First-principles data

Formula  System  Functional  Remark  Result
amorphous HfO2 with 6.7 OH per nm²  reaction O-H* + HfCl4 → O-HfCl3* + HCl at a full inhibitor layer of 1,2-ethanedithiol (bound by ethanedithiol + OH* → C2H5S2* + H2O; 3.3 per nm²), 1.19 nm² cell  r2SCAN+rVV10  not checked against measurements; one patch of a glass that a learned potential made  ΔE_r for forming the adsorbed products from the non-interacting reactants -1.07 eV
pristine W(110)  tricarbonyl(cycloheptatriene)molybdenum adsorbed on a full inhibitor layer of aniline (bound by aniline → C6H6N* + ½ H2; 2.7 per nm²), 1.48 nm² surface unit cell, gas-phase pressure of 10 Pa  transition-state theory on optB88-vdW//r2SCAN+rVV10  not checked against measurements; with estimated vibrations  common logarithm of the fraction of sites occupied by the intact molecule at equilibrium at 250 °C, disregarding reactions -6.4
bare Cu(111)  reaction [C4H9S]* + TiI4 → I* + [C4H9S]TiI3 at a full inhibitor layer of butanethiol (bound by BuSH → C4H9S* + ½ H2; 6.1 per nm²), 1.48 nm² cell  r2SCAN+rVV10  an inhibitor lifts off the surface, over an unknown barrier; includes a rearrangement of the surface  atoms-in-molecules (AIM) charge of the reacting Cu atom at the transition state 0.13 e; atoms-in-molecules (AIM) charge of the reacting S atom at the transition state -0.48 e; atoms-in-molecules (AIM) charge of the reacting Ti atom at the transition state 1.72 e; atoms-in-molecules (AIM) charge of the reacting I atom at the transition state -0.70 e
amorphous Al2O3 with 7.2 F per nm²  tetrakis(dimethylamido)hafnium adsorbed on a full inhibitor layer of aniline (bound by aniline → aniline*; 0.9 per nm²), 1.11 nm² cell  r2SCAN+rVV10  one patch of a glass that a learned potential made; the slab has a lower form  d(Hf_ads–F_surf), shortest 2.29 angstrom; d(N_ads–Al_surf), shortest 2.04 angstrom; Hf height of the precursor above the pristine layer's top heavy atom 0.8 angstrom; net molecular charge in the adsorbed state (Bader partitioning) 0.03 e
amorphous SiO2 with 4.1 OH per nm², carrying the product of O-H* + CoCp(CO)2 → O-Co(CO)2* + CpH  reaction Co(CO)2* + H2 → CoH(CO)2* + H* (with that H on an atom that held the fragment), 1.45 nm² cell, gas at 10 Pa  transition-state theory on r2SCAN+rVV10  not checked against measurements; a higher saddle may lie on the way; a lower path may exist; one patch of a glass that a learned potential made; other bonds change too; the precursor's own reaction is doubtful; the product can fall back, so it assumes a further step that takes 1 s; the slab has a lower form; with estimated vibrations  log10(net TOF / s⁻¹) at 150 °C, without competing reactions -13.3; log10(net TOF / s⁻¹) at 250 °C, without competing reactions -12.7; log10(net TOF / s⁻¹) at 350 °C, without competing reactions -12.3; log10(net TOF / s⁻¹) at 450 °C, without competing reactions -12.0
hydrogen-terminated silicon (110) surface with one H atom on each topmost Si  methoxo(methyl)bis(methylcyclopentadienyl)hafnium adsorbed, 1.25 nm² periodic slab model  rev-vdW-DF2//r2SCAN+rVV10  not checked against measurements  molecular ΔE_ads (negative for binding) -0.57 eV
wurtzite CoO(0001) with 5.7 bridging OH per nm² (a model of cobalt's native oxide)  H2O adsorbed on a full inhibitor layer of butylphosphonic acid (bound by BuPO3H2 → PC4H10O3* + H*; 2.8 per nm²), 1.40 nm² cell  transition-state theory on r2SCAN+rVV10  this method missed its lab check on layers' densities and losses; includes a rearrangement of the surface  Arrhenius E_a for molecular desorption at 250 °C 0.37 eV; log10 of the prefactor of molecular desorption in s⁻¹ at 250 °C 16.6; log10 of the molecular desorption rate constant in s⁻¹ at 150 °C 12.2; log10 of the molecular desorption rate constant in s⁻¹ at 250 °C 13.0
pristine Ru(0001)  reaction Ru(tmm)(CO)3 → Ru(tmm)(CO)2* + CO* (Ru(tmm)(CO)3 = tricarbonyl(trimethylenemethane)ruthenium) at a full inhibitor layer of benzenethiol (bound by PhSH → C6H5S* + ½ H2; 1.9 per nm²), less one molecule per cell,, 1.57 nm² periodic slab model  optB88-vdW//r2SCAN+rVV10  not checked against measurements; an unconfirmed saddle; the inhibitors move aside, over an unknown barrier  saddle-point energy relative to the isolated reactants -3.07 eV; activation energy from the adsorbed state -0.09 eV; increase in TS energy caused by the inhibitor, relative to the uninhibited surface, each at its best site 0.08 eV